r²SCAN+rVV10 gives SiH2I2 adsorbed on Ge(100)-(2×1), with one H on each dimer atom (coverage 0.78 per nm², intact) a deformation energy of the surface of 0.01 eV, a deformation energy of the adsorbate of 0.00 eV, an interaction energy of the deformed adsorbate and surface of -0.42 eV, a nonlocal dispersion term of the adsorption energy of -0.33 eV, a zero-point energy change on adsorption of 0.01 eV and a highest harmonic wavenumber of the adsorbate of 2258 cm-1.
ωB97M-V//ωB97X-D3(BJ) predicts that the gas-phase dissociative ionization e⁻ + isoprene → CH3C(CH2)CCH2 + H⁺ + 2 e⁻ (parent molecule: 2-methyl-1,3-butadiene) has a thermochemical threshold energy at 0 K of 17.69 eV.